First-principles data

Q: What does HSE06 give for interstitial W in Si2CN4 (Aea2)?
A: The d_min(W–N), q = +3 is 2.01 Å, the d_min(W–N), q = +2 is 1.98 Å, the d_min(W–N), q = +1 is 1.99 Å, the d_min(W–N), q = 0 is 2.03 Å, the d_min(W–C), q = -1 is 2.08 Å and the d_min(W–C), q = -3 is 2.08 Å.